First-principles data

## α-quartz SiO2(10-10) with 7.6 vicinal silanols per nm², etch step (*O)3SiF + H2O(g) → (*O)2SiF(OH) + *OH (H2O breaking the Si-O back bond), 1.31 nm² cell
transition-state theory on HSE06-D3(BJ)//r²SCAN+rVV10 with a CCSD(T) cluster correction results
remark: r2SCAN+rVV10 missed its lab check on barriers
log10 of the elementary-step rate per free surface site in s⁻¹ from the gas at p = 1 Torr and T = 250 °C: -8.6
log10 of the elementary-step rate per free surface site in s⁻¹ from the gas at p = 1 Torr and T = 600 °C: -4.5
log₁₀ of the surface reaction rate constant k (s⁻¹) from the adsorbed state at 25 °C: -17.0
log₁₀ of the surface reaction rate constant k (s⁻¹) from the adsorbed state at 250 °C: -4.6
log₁₀ of the surface reaction rate constant k (s⁻¹) from the adsorbed state at 600 °C: 2.0